monoclinic IrSnTe$_{4}$ (space group C2/m) by rev-vdW-DF2 (remark: doubtful: it includes the strain energy of another functional's geometry) -> heat of formation -0.20 eV/atom
TaZr3CN3 (space group Pmm2) by vdW-DF -> heat of formation -1.58 eV/atom
trigonal RhPtNiAl$_{3}$ (space group P3m1) by BEEF-vdW -> heat of formation -0.87 eV/atom
CuSiS3 (space group C2/m) by rVV10 -> heat of formation -0.52 eV/atom